DFT results

crystal & system & method & result \\
\hline
gaseous AsMe2(iPr) & name: isopropyldimethylarsine & ωB97M-V//ωB97X-D3(BJ) & As 4p contribution to the orbital from which the electron is removed in vertical ionisation 60 %; C 2p contribution to the orbital from which the electron is removed in vertical ionisation 16 %; As 4s contribution to the orbital from which the electron is removed in vertical ionisation 12 %; H 1s contribution to the orbital from which the electron is removed in vertical ionisation 10 %; RMS radius of the orbital vacated by vertical ionization 1.8 Å \\
gaseous NbF5(AsH3) & name: (arsine)pentafluoroniobium & ωB97M-V//ωB97X-D3(BJ) & As 4p contribution to the orbital from which the electron is removed in vertical ionisation 57 %; F 2p contribution to the orbital from which the electron is removed in vertical ionisation 16 %; H 1s contribution to the orbital from which the electron is removed in vertical ionisation 10 %; As 4s contribution to the orbital from which the electron is removed in vertical ionisation 9 %; RMS radius of the orbital vacated by vertical ionization 1.8 Å \\
gaseous MoO2Cl2(AsH3) & name: (arsine)dichlorodioxomolybdenum & ωB97M-V//ωB97X-D3(BJ) & As 4p contribution to the orbital from which the electron is removed in vertical ionisation 40 %; Cl 3p contribution to the orbital from which the electron is removed in vertical ionisation 33 %; As 4s contribution to the orbital from which the electron is removed in vertical ionisation 9 %; H 1s contribution to the orbital from which the electron is removed in vertical ionisation 8 %; O 2p contribution to the orbital from which the electron is removed in vertical ionisation 7 %; RMS radius of the orbital vacated by vertical ionization 2.2 Å \\
gaseous AsMe & name: methylarsenic & ωB97M-V//ωB97X-D3(BJ) & As 4p contribution to the orbital from which the electron is removed in vertical ionisation 94 %; H 1s contribution to the orbital from which the electron is removed in vertical ionisation 4 %; RMS radius of the orbital vacated by vertical ionization 1.5 Å \\
gaseous AsF & name: arsenic monofluoride & ωB97M-V//ωB97X-D3(BJ) & As 4p contribution to the orbital from which the electron is removed in vertical ionisation 90 %; F 2p contribution to the orbital from which the electron is removed in vertical ionisation 8 %; RMS radius of the orbital vacated by vertical ionization 1.5 Å \\
gaseous AsHBr & name: bromohydridoarsenic & ωB97M-V//ωB97X-D3(BJ) & As 4p contribution to the orbital from which the electron is removed in vertical ionisation 81 %; Br 4p contribution to the orbital from which the electron is removed in vertical ionisation 18 %; RMS radius of the orbital vacated by vertical ionization 1.7 Å \\